Calculated properties

We ran PET-OMat-S (machine-learned potential) on monoclinic Ga4AlP3Sb2 in Cm, No. 8 and found that its E_f is -0.3 eV per atom.